DFT results

Compound & Space group & System & Theory & Result \\
\hline
YGa$_2$N$_3$ & P3m1 & neutral yttrium-site vacancy (V$_{\mathrm{Y}}$), 24-atom supercell & PBEsol & total magnetic moment per cell 1 μB; largest local magnetic moment (spin contribution) 0.426 μB \\
Li$_3$Zr$_2$Ir$_3$B & R3m & carbon dopant on a boron site (C$_{\mathrm{B}}$), 1 out of 4 & PBEsol & unit-cell parameter a 5.684 Å; c 13.19 Å; mean distance between the dopant and its 6 nearest neighbours 2.054 Å; relative change in mean atomic volume -0.515 % \\